Within PBEsol + non-self-consistent spin-orbit coupling on rescaled r2SCAN geometries, a free-standing 1.09 nm thick (112) film of NbP (I41md) (10 atomic layers thick, different top and bottom surfaces, ordered adsorption of N (3.4 atoms/nm²) on the Nb-terminated top only, conduction along [11-1] at 300 K) (remark: not checked against measurements; functionals differ widely on its moments) is found to have a ballistic electrical conductance per unit transverse length of 1.98 G₀/nm, a conductance per unit cross-section in the ballistic limit of 0.142 ×10¹⁵ S/m², an area-normalized ballistic conductance relative to bulk of 4.02, a σ/σ_bulk in the constant relaxation time approximation with τ = τ_bulk of 2.03 and a G_bal/G_bal,clean along the same crystal direction of 0.851.
Within DFT (r2SCAN), a free-standing 1.89 nm thick (110) film of HfSi2 (Cmcm) (atomic layers: 32, termination: Si on both faces, as-cut spacing to next Si layer: 0.38 Å, temperature: 300 K, transport direction: [1-10]) (remark: not checked against measurements) is found to have a G_ball/W (ΔE_F = -0.2 eV) of 3.82 G₀/nm, a G_ball/W (ΔE_F = -0.1 eV) of 4.17 G₀/nm, a G_ball/W (ΔE_F = +0.1 eV) of 3.71 G₀/nm and a G_ball/W (ΔE_F = +0.2 eV) of 3.83 G₀/nm.
A free-standing 0.59 nm thick (001) film of TaAs (I41md) (asymmetric slab of 4 atomic layers, ordered F adlayer (8.4 atoms/nm²) on the Ta-terminated top surface, 300 K, transport along the higher-conductivity in-plane <100> direction) was studied in PBEsol on rescaled r2SCAN geometries (remark: not checked against measurements), where its ballistic electrical conductance per unit transverse length equals 4.46 G₀/nm, its conductance per unit cross-section in the ballistic limit equals 0.593 ×10¹⁵ S/m², its area-normalized ballistic conductance relative to bulk equals 14.6, its σ/σ_bulk in the constant relaxation time approximation with τ = τ_bulk equals 11.2 and its G_bal/G_bal,clean along the same crystal direction equals 0.912.
A free-standing 1.65 nm thick (101) film of Pt2Si (I4/mmm) (15 atomic planes, Pt termination top and bottom, bulk-truncated d_12(Pt–Si) = 0.82 Å, 300 K, I ∥ [010]) was studied in PBEsol + non-self-consistent spin-orbit coupling on rescaled r2SCAN geometries (remark: not checked against measurements), where its ballistic electrical conductance per unit transverse length equals 9.55 G₀/nm, its conductance per unit cross-section in the ballistic limit equals 0.451 ×10¹⁵ S/m², its area-normalized ballistic conductance relative to bulk equals 0.939 and its σ/σ_bulk in the constant relaxation time approximation with τ = τ_bulk equals 0.707.
Within RPBE on rescaled r2SCAN geometries, a free-standing 2.34 nm thick (110) film of AuAl2 (Fm-3m) (11 atomic layers, 300 K, current along [1-10]) (remark: not checked against measurements) is found to have a ballistic electrical conductance per unit transverse length of 18.6 G₀/nm, a conductance per unit cross-section in the ballistic limit of 0.608 ×10¹⁵ S/m², an area-normalized ballistic conductance relative to bulk of 0.870 and a σ/σ_bulk in the constant relaxation time approximation with τ = τ_bulk of 0.750.
Within PBEsol on rescaled r2SCAN geometries, a free-standing 1.3 nm thick (110) film of Al3Sc (Pm-3m) (9 atomic layers, Al-terminated on both sides, ordered N adlayer of 4.2 atoms/nm² on the top surface, T = 300 K, transport along [1-10]) (remark: not checked against measurements) is found to have a G_ball/W (ΔE_F = -0.2 eV) of 4.28 G₀/nm, a G_ball/W (ΔE_F = -0.1 eV) of 4.68 G₀/nm, a G_ball/W (ΔE_F = +0.1 eV) of 4.94 G₀/nm and a G_ball/W (ΔE_F = +0.2 eV) of 4.95 G₀/nm.
Within RPBE on rescaled r2SCAN geometries, a free-standing 1.3 nm thick (0001) film of TaN (P-6m2) (9 atomic layers, Ta-terminated on both sides, ordered O adlayer of 6.7 atoms/nm² on the top surface, T = 300 K, transport along [1-100]) (remark: not checked against measurements; a slightly lower magnetic state may exist) is found to have a ballistic electrical conductance per unit transverse length of 7.67 G₀/nm, a conductance per unit cross-section in the ballistic limit of 0.453 ×10¹⁵ S/m², an area-normalized ballistic conductance relative to bulk of 11.0 and a σ/σ_bulk in the constant relaxation time approximation with τ = τ_bulk of 10.0.
Within PBEsol on rescaled r2SCAN geometries, a free-standing 0.73 nm thick (100) film of PtAl (P213) (6 atomic layers, both faces Al/Pt-terminated and cut 0.92 Å above the next Al/Pt layer, with 4.2 Cl atoms/nm² adsorbed in an ordered layer on the top face, 300 K, current along the more conductive in-plane <100> axis) (remark: not checked against measurements) is found to have a ballistic electrical conductance per unit transverse length of 3.56 G₀/nm, a conductance per unit cross-section in the ballistic limit of 0.377 ×10¹⁵ S/m², an area-normalized ballistic conductance relative to bulk of 1.81, a σ/σ_bulk in the constant relaxation time approximation with τ = τ_bulk of 1.64 and a G_bal/G_bal,clean along the same crystal direction of 0.787.